Relaxed structures from a DFT study of an O vacancy holding one H in amorphous In-Ga-Sn oxide (In:Ga:Sn = 4:1:1)

They can include metastable forms and reference structures, such as a clean host or a free molecule. Learned potentials proposed many of the starting structures, and made any amorphous part.

A periodic cell (Ga10HIn40O94Sn10, charge +1), relaxed in r2SCAN:
155
Lattice="12.6577 0 0 0 12.6577 0 0 0 12.6577" pbc="T T T"
O 2.619 3.748 0.09
O 5.365 1.866 0.197
O 2.671 1.144 0.639
Ga 3.122 12.034 0.552
Sn 1.058 2.441 0.652
O 1.003 7.219 0.654
O 1.544 11.004 0.805
O 11.206 11.126 0.816
In 7.118 0.882 1.038
O 12.32 1.062 1.047
O 12.538 4.097 1.026
O 6.657 6.594 1.026
O 4.131 8.716 0.989
O 10.037 8.174 1.118
Sn 3.93 2.758 1.309
Ga 11.844 7.482 1.306
O 8.896 12.506 1.335
In 7.052 4.47 1.402
In 2.035 8.919 1.431
O 10.009 2.551 1.468
O 4.923 4.489 1.527
In 9.306 10.419 1.505
In 4.582 6.611 1.601
O 7.412 9.39 1.722
O 4.369 11.496 1.734
Sn -0.001 11.961 1.953
In 8.255 7.455 2.101
O 7.457 2.612 2.158
O 12.634 9.018 2.16
O 8.74 5.315 2.345
O 2.026 3.025 2.436
In 1.204 5.125 2.428
In 5.406 9.607 2.399
In 10.664 4.216 2.498
O 11.799 6.106 2.549
O 2.792 6.425 2.719
O 6.52 0.14 2.906
In 9.81 1.034 2.882
O 4.437 1.784 3.016
O 1.573 12.537 3.151
Ga 4.776 12.399 3.266
O 2.774 9.374 3.438
O 5.183 7.755 3.52
O 11.445 12.511 3.548
O 9.198 10.363 3.639
In 6.515 2.153 3.913
Ga 12.499 8.806 3.937
In 2.478 1.762 4.094
O 11.021 2.462 4.071
O 5.481 10.762 4.136
O 6.296 4.293 4.181
O 8.159 7.392 4.213
O 0.496 4.692 4.343
O 8.42 0.747 4.412
O 10.866 8.112 4.393
In 7.515 11.368 4.395
In 3.116 7.553 4.51
In 2.258 11.059 4.497
O 10.122 4.853 4.596
O 0.219 10.416 4.642
In 8.111 5.257 4.658
O 3.717 0.05 4.793
In 11.756 6.17 4.798
O 0.961 7.644 4.906
Ga 9.295 8.982 4.944
Ga 11.856 0.909 5.083
O 3.027 3.375 5.35
In 6.298 7.74 5.353
O 0.906 1.631 5.583
In 4.74 4.462 5.583
Ga 10.379 3.23 5.692
O 7.598 9.477 5.692
O 6.131 1.848 5.929
O 4.386 6.523 5.882
O 8.515 3.352 6.198
In 1.089 3.856 6.175
Ga 11.931 10.537 6.177
In 8.217 1.202 6.414
O 10.476 1.39 6.353
O 7.134 5.92 6.44
O 10.137 10.097 6.369
In 4.976 0.195 6.521
O 6.991 12.026 6.45
O 2.325 11.219 6.559
O 12.226 12.261 6.568
O 11.625 4.04 6.752
O 11.819 6.822 6.754
O 2.775 8.466 6.866
O 1.628 5.841 7.017
Sn 0.88 7.733 7.069
In 1.499 0.357 7.358
O 9.533 7.495 7.419
O 5.928 8.336 7.38
O 12.439 9.381 7.531
O 5.124 3.971 7.565
In 6.84 10.286 7.618
In 7.178 4.076 7.747
O 3.511 1.031 7.75
In 10.697 5.57 7.902
Sn 3.206 10.062 7.996
O 4.877 11.216 8.01
In 10.901 0.26 8.213
In 4.434 6.977 8.188
In 7.685 7.146 8.243
Sn 10.336 9.186 8.212
O 8.853 0.71 8.317
O 1.652 3.471 8.259
O 8.809 5.156 8.632
O 0.07 1.095 8.697
In 3.619 2.959 8.679
O 8.214 9.231 8.917
Sn 1.272 5.355 8.953
O 10.662 10.985 9.11
O 0.9 7.415 9.187
O 2.232 11.322 9.21
O 3.263 5.614 9.255
O 6.173 6.295 9.367
O 3.926 8.764 9.358
O 11.967 5.07 9.461
O 7.538 2.956 9.586
H 10.645 8.211 9.723
In 4.01 12.575 9.83
O 5.79 1.034 9.891
O 7.18 11.452 9.931
Sn 7.965 0.605 10.052
O 2.635 1.447 10.228
Ga 0.838 1.211 10.344
O 4.515 3.581 10.462
In 8.688 4.518 10.617
Ga 7.692 9.883 10.639
O 9.999 0.416 10.831
Sn 6.102 2.666 11.111
O 1.309 5.568 11.087
O 8.575 6.624 11.093
In 1.43 10.688 11.096
Sn 0.686 7.585 11.247
O 0.191 12.309 11.154
In 3.384 5.076 11.324
O 6.373 8.819 11.309
O 12.277 9.359 11.256
In 11.005 11.193 11.259
O 0.102 2.503 11.478
In 6.504 6.65 11.471
In 4.296 8.967 11.455
O 10.238 3.669 11.557
In 12.065 4.614 11.553
In 10.007 8.007 11.594
O 2.219 8.844 11.649
O 3.645 11.286 11.559
O 9.209 9.968 11.721
O 7.75 1.542 11.802
O 6.961 4.394 11.906
O 4.436 6.686 12.009
O 11.571 6.706 12.014
In 10.581 1.734 12.336

A periodic cell (Ga10HIn40O94Sn10, charge +1), relaxed in HSE06:
155
Lattice="12.6577 0 0 0 12.6577 0 0 0 12.6577" pbc="T T T"
O 2.658 3.727 0.072
O 5.388 1.887 0.156
O 2.689 1.147 0.639
Sn 1.092 2.453 0.639
O 0.99 7.294 0.617
Ga 3.114 12.031 0.554
O 1.538 11.006 0.821
O 11.218 11.13 0.83
In 7.156 0.903 0.978
O 12.361 1.075 1.031
O 12.578 4.104 1.012
O 6.644 6.583 1.021
O 4.116 8.699 0.989
O 10.044 8.129 1.119
Sn 3.958 2.745 1.295
Ga 11.859 7.487 1.314
In 7.04 4.46 1.357
In 2.027 8.948 1.435
O 8.899 12.512 1.357
O 10.064 2.545 1.505
In 9.301 10.424 1.463
O 4.925 4.479 1.552
In 4.565 6.594 1.59
O 7.429 9.371 1.703
O 4.338 11.463 1.738
Sn 0.004 11.985 1.947
O 7.446 2.62 2.135
In 8.249 7.435 2.074
O 12.635 9.002 2.192
O 8.728 5.298 2.3
O 2.038 3.014 2.429
In 5.425 9.588 2.363
In 10.636 4.249 2.47
In 1.203 5.074 2.476
O 11.811 6.089 2.543
O 2.772 6.394 2.708
O 6.52 0.156 2.846
In 9.824 1.022 2.897
O 4.434 1.774 3.002
Ga 4.788 12.388 3.236
O 1.565 12.531 3.16
O 5.16 7.747 3.493
O 2.73 9.354 3.46
O 11.462 12.509 3.543
O 9.199 10.374 3.601
In 6.53 2.131 3.894
Ga 12.497 8.797 3.961
In 2.483 1.746 4.087
O 11.02 2.406 4.138
O 5.52 10.758 4.073
O 6.297 4.257 4.215
O 8.152 7.338 4.169
In 7.524 11.395 4.312
O 8.414 0.761 4.406
O 0.474 4.684 4.369
O 10.854 8.102 4.396
In 3.087 7.528 4.485
In 2.236 11.055 4.496
O 10.11 4.814 4.558
In 8.108 5.225 4.626
O 0.21 10.395 4.685
O 3.73 0.023 4.766
In 11.73 6.15 4.804
O 0.944 7.63 4.933
Ga 9.298 9.002 4.899
Ga 11.85 0.896 5.106
O 3.003 3.372 5.331
In 6.297 7.663 5.291
O 0.915 1.612 5.593
In 4.716 4.444 5.568
O 7.581 9.418 5.588
Ga 10.356 3.205 5.712
O 4.359 6.504 5.845
O 6.139 1.794 5.902
O 8.505 3.307 6.206
In 1.071 3.84 6.185
Ga 11.9 10.538 6.198
In 8.203 1.156 6.439
O 10.433 1.359 6.415
O 7.174 5.91 6.421
O 10.103 10.1 6.374
O 7.001 11.988 6.37
In 4.975 0.174 6.496
O 2.341 11.22 6.553
O 12.214 12.26 6.579
O 11.749 6.832 6.74
O 11.597 4.039 6.752
O 2.732 8.457 6.926
O 1.55 5.843 7.02
Sn 0.825 7.734 7.083
O 5.938 8.274 7.308
In 1.504 0.342 7.36
In 6.811 10.203 7.419
O 5.136 3.946 7.527
O 12.381 9.373 7.546
O 9.505 7.564 7.584
O 3.523 1.01 7.739
In 7.188 4.077 7.717
In 10.712 5.569 7.934
O 4.928 11.178 7.944
Sn 3.229 10.073 7.987
In 10.887 0.285 8.233
O 1.682 3.492 8.245
In 4.413 7.009 8.178
In 7.659 7.135 8.242
Sn 10.28 9.278 8.26
O 8.774 0.583 8.381
In 3.632 2.94 8.64
O 8.825 5.154 8.619
O 0.077 1.083 8.695
O 8.12 9.5 8.927
Sn 1.284 5.363 8.953
O 10.679 11.042 9.139
O 3.261 5.652 9.24
O 0.868 7.407 9.183
O 2.289 11.34 9.196
O 3.982 8.796 9.34
O 6.152 6.336 9.353
O 11.996 5.04 9.456
O 7.515 3.019 9.553
H 10.611 8.331 9.78
O 5.82 1.031 9.865
In 4.024 12.611 9.871
Sn 8.023 0.578 10.181
O 2.633 1.458 10.204
Ga 0.84 1.214 10.341
O 4.506 3.576 10.418
In 8.687 4.499 10.606
Ga 7.669 9.939 10.732
O 10.05 0.446 10.889
O 7.167 11.634 10.856
Sn 6.106 2.685 11.06
O 1.327 5.59 11.08
O 8.559 6.597 11.074
In 1.467 10.698 11.065
Sn 0.695 7.621 11.231
O 12.351 9.412 11.211
O 0.226 12.309 11.151
In 3.386 5.065 11.297
O 6.373 8.783 11.308
In 11.043 11.191 11.289
In 4.31 8.942 11.45
O 0.116 2.515 11.479
In 6.496 6.635 11.463
O 10.256 3.721 11.58
In 12.094 4.641 11.552
In 9.975 7.956 11.606
O 2.253 8.85 11.598
O 3.626 11.31 11.557
O 9.27 9.914 11.735
O 7.81 1.713 11.799
O 6.933 4.421 11.874
O 4.435 6.657 12.008
O 11.591 6.728 11.973
In 10.637 1.793 12.349

A periodic cell (Ga10HIn40O94Sn10, charge +1), relaxed in r2SCAN:
155
Lattice="12.6577 0 0 0 12.6577 0 0 0 12.6577" pbc="T T T"
O 5.478 1.921 0.079
O 2.726 3.785 0.054
Ga 3.058 12.006 0.441
O 2.745 1.149 0.557
Sn 1.12 2.434 0.586
O 1.002 7.101 0.604
O 7.573 9.774 0.713
O 11.337 11.054 0.724
In 7.15 0.702 0.822
H 7.343 8.832 0.773
O 12.34 1.078 0.918
O 1.535 10.988 0.853
O 12.627 4.112 0.985
O 4.096 8.652 0.985
O 6.816 6.766 1.076
O 10.016 8.232 1.052
O 9.14 0 1.247
Sn 4.03 2.773 1.203
Ga 11.811 7.412 1.162
In 1.955 8.885 1.303
In 7.131 4.359 1.379
In 9.482 10.518 1.446
O 10.123 2.613 1.549
O 5.037 4.518 1.533
In 4.678 6.61 1.669
O 4.244 11.525 1.737
Sn 0.012 12.046 1.908
O 7.512 2.458 2.044
O 12.604 8.931 2.035
In 8.631 7.155 2.127
O 2.086 3.042 2.352
O 8.803 5.119 2.358
In 1.244 5.166 2.362
O 11.719 6.126 2.488
In 10.844 4.172 2.617
In 4.81 9.652 2.661
O 6.593 0.044 2.771
O 2.848 6.397 2.786
In 9.752 1.124 2.941
O 4.543 1.845 2.916
O 1.535 12.637 3.117
Ga 4.798 12.555 3.141
O 2.764 9.347 3.403
O 8.965 10.316 3.417
O 11.418 12.562 3.528
O 5.142 7.782 3.585
In 6.617 2.123 3.846
Ga 12.435 8.774 3.805
In 2.459 1.815 4.019
O 8.139 7.386 4.124
O 10.979 2.497 4.178
O 6.36 4.284 4.156
O 0.354 4.657 4.213
O 10.765 8.116 4.191
O 5.359 10.904 4.189
In 2.28 11.133 4.37
In 7.44 11.429 4.381
O 8.388 0.794 4.483
O 0.256 10.397 4.456
O 3.694 0.174 4.649
O 10.089 4.898 4.646
In 3.045 7.501 4.612
In 8.092 5.279 4.744
In 11.705 6.198 4.825
Ga 9.224 9.019 4.771
O 0.813 7.599 4.852
Ga 11.853 0.974 5.094
O 2.96 3.497 5.175
In 6.288 7.813 5.404
O 0.912 1.668 5.547
In 4.743 4.381 5.484
O 7.555 9.526 5.525
O 6.066 1.817 5.819
Ga 10.317 3.295 5.796
O 4.434 6.456 5.903
Ga 11.959 10.614 5.967
In 1.042 3.819 6.08
O 10.214 10.052 6.146
O 8.451 3.415 6.253
In 4.951 0.112 6.387
O 10.45 1.445 6.435
O 2.612 11.195 6.393
O 7.014 12.036 6.437
O 7.288 6.193 6.511
O 12.266 12.292 6.484
In 8.123 1.266 6.55
O 11.638 4.182 6.707
O 11.431 7.163 6.734
O 2.64 8.416 6.688
O 1.3 5.845 6.928
Sn 0.755 7.78 7.039
O 5.386 8.805 7.121
In 1.579 0.199 7.355
O 12.519 9.542 7.407
O 5.127 4.019 7.472
O 3.538 1.034 7.591
In 6.939 10.297 7.644
In 7.142 4.395 7.762
Sn 3.523 9.917 7.758
O 8.494 8.926 7.97
O 1.771 3.488 8.12
In 10.969 5.665 8.078
In 4.577 6.946 8.112
Sn 10.504 9.282 8.053
O 4.987 11.314 8.093
In 10.883 0.337 8.235
O 8.803 0.736 8.473
In 3.693 2.89 8.584
O 9.03 5.223 8.578
O 0.141 1.025 8.66
In 8.163 7.137 8.811
Sn 1.38 5.313 8.894
O 2.369 11.211 8.936
O 10.747 11.009 9.017
O 0.84 7.346 9.089
O 3.34 5.636 9.176
O 10.434 7.66 9.22
O 6.293 6.343 9.255
O 3.829 8.637 9.303
O 7.451 3.282 9.477
O 12.149 4.825 9.47
O 7.607 10.904 9.645
In 4.125 12.497 9.734
O 5.979 0.911 9.878
O 2.76 1.361 10.085
Sn 7.964 0.183 10.231
Ga 0.948 1.198 10.296
O 4.586 3.533 10.367
In 8.791 4.445 10.6
In 1.566 10.597 10.751
O 10.04 0.213 10.894
O 12.411 9.364 10.93
Sn 6.234 2.66 10.981
O 1.394 5.592 11.029
O 8.564 6.62 10.969
O 0.389 12.246 11.079
In 3.457 5.035 11.241
Sn 0.667 7.534 11.16
O 6.287 8.719 11.174
In 11.209 11.145 11.18
In 9.965 8.24 11.341
O 0.406 2.587 11.366
In 4.243 8.806 11.397
Ga 7.35 10.183 11.406
O 10.334 3.581 11.534
In 6.541 6.57 11.517
O 3.616 11.227 11.469
O 8.006 1.754 11.649
In 12.15 4.558 11.56
O 2.194 8.792 11.65
O 7.023 4.436 11.914
O 11.514 6.781 11.908
O 7.135 11.925 11.924
O 4.5 6.618 12.025
In 10.219 1.631 12.426

A periodic cell (Ga10HIn40O94Sn10, charge +1), relaxed in HSE06:
155
Lattice="12.6577 0 0 0 12.6577 0 0 0 12.6577" pbc="T T T"
O 5.504 1.972 0.091
O 2.76 3.782 0.06
Ga 3.059 12.014 0.436
O 2.765 1.16 0.56
Sn 1.149 2.449 0.575
O 0.985 7.158 0.564
O 7.66 9.808 0.637
H 7.408 8.879 0.717
O 11.355 11.074 0.744
In 7.156 0.722 0.832
O 12.382 1.098 0.907
O 1.536 11.007 0.877
O 0.01 4.119 0.971
O 4.053 8.625 1.003
O 6.797 6.778 1.078
O 10.019 8.197 1.075
Sn 4.043 2.777 1.217
Ga 11.813 7.393 1.168
O 9.13 0.003 1.259
In 1.923 8.911 1.292
In 7.117 4.35 1.367
O 10.142 2.597 1.545
In 9.517 10.529 1.455
O 5.04 4.522 1.57
In 4.657 6.604 1.68
O 4.238 11.51 1.73
Sn 0.026 12.083 1.901
O 7.513 2.47 2.061
In 8.607 7.145 2.115
O 12.598 8.905 2.059
O 8.785 5.115 2.334
O 2.098 3.031 2.359
In 1.246 5.111 2.422
O 11.735 6.087 2.487
In 10.801 4.175 2.608
In 4.754 9.634 2.673
O 6.59 0.061 2.77
O 2.831 6.37 2.804
In 9.756 1.117 2.942
O 4.544 1.836 2.914
Ga 4.803 12.535 3.129
O 1.531 12.638 3.138
O 2.738 9.35 3.421
O 8.954 10.298 3.406
O 11.434 12.579 3.511
O 5.111 7.776 3.6
In 6.61 2.114 3.849
Ga 12.432 8.764 3.824
In 2.479 1.81 4.032
O 8.125 7.366 4.107
O 5.386 10.885 4.148
O 10.968 2.498 4.167
O 6.357 4.261 4.207
O 10.766 8.1 4.212
O 0.363 4.656 4.26
In 2.249 11.132 4.381
In 7.439 11.415 4.371
O 8.396 0.766 4.474
O 0.239 10.383 4.482
O 3.709 0.153 4.637
O 10.074 4.891 4.639
In 3.023 7.496 4.619
In 8.082 5.278 4.742
In 11.699 6.183 4.822
Ga 9.221 9.005 4.763
O 0.809 7.589 4.864
Ga 11.867 0.973 5.081
O 2.968 3.493 5.183
In 6.28 7.811 5.401
O 0.917 1.672 5.54
In 4.73 4.407 5.507
O 7.559 9.498 5.519
O 6.098 1.768 5.814
Ga 10.315 3.278 5.787
O 4.418 6.467 5.923
Ga 11.95 10.602 5.992
In 1.05 3.811 6.106
O 10.206 10.033 6.159
O 8.462 3.386 6.267
In 4.951 0.108 6.382
O 10.453 1.417 6.411
O 2.613 11.202 6.388
O 7.012 12.005 6.428
In 8.132 1.233 6.536
O 7.273 6.176 6.497
O 12.282 12.285 6.475
O 11.632 4.135 6.719
O 11.454 7.098 6.726
O 2.608 8.437 6.689
O 1.31 5.841 6.943
Sn 0.74 7.765 7.045
O 5.372 8.821 7.103
In 1.589 0.192 7.362
O 12.48 9.507 7.415
O 5.157 3.984 7.466
O 3.535 1.044 7.558
In 6.92 10.294 7.644
In 7.166 4.377 7.744
Sn 3.514 9.92 7.748
O 8.468 8.949 8.012
O 1.801 3.512 8.131
In 10.978 5.628 8.071
In 4.593 6.971 8.127
Sn 10.473 9.309 8.075
O 4.973 11.32 8.087
In 10.893 0.339 8.205
O 8.812 0.74 8.474
In 3.705 2.876 8.573
O 9.035 5.231 8.582
O 0.142 1.015 8.652
In 8.184 7.139 8.823
Sn 1.406 5.333 8.9
O 2.37 11.205 8.919
O 10.742 11.035 9.006
O 0.856 7.35 9.092
O 3.358 5.662 9.183
O 10.421 7.664 9.187
O 6.301 6.404 9.269
O 3.847 8.654 9.29
O 7.446 3.321 9.492
O 12.178 4.847 9.469
O 7.575 10.931 9.662
In 4.135 12.494 9.736
O 5.981 0.931 9.878
O 2.756 1.336 10.046
Sn 7.963 0.203 10.232
Ga 0.947 1.193 10.29
O 4.575 3.519 10.361
In 8.79 4.463 10.609
In 1.567 10.608 10.723
O 10.008 0.193 10.938
O 12.437 9.378 10.903
Sn 6.233 2.675 10.976
O 1.413 5.607 11.026
O 8.563 6.632 10.973
O 0.378 12.24 11.061
In 3.463 5.028 11.234
Sn 0.667 7.547 11.154
O 6.25 8.747 11.227
In 11.202 11.134 11.184
In 9.989 8.24 11.339
O 0.447 2.598 11.356
In 4.217 8.754 11.394
Ga 7.261 10.246 11.407
O 10.345 3.593 11.514
In 6.548 6.592 11.527
O 3.594 11.26 11.457
O 8.005 1.773 11.639
In 12.172 4.556 11.551
O 2.194 8.816 11.63
O 7.022 4.451 11.916
O 11.523 6.774 11.891
O 7.077 11.983 11.92
O 4.508 6.602 12.024
In 10.19 1.652 12.412
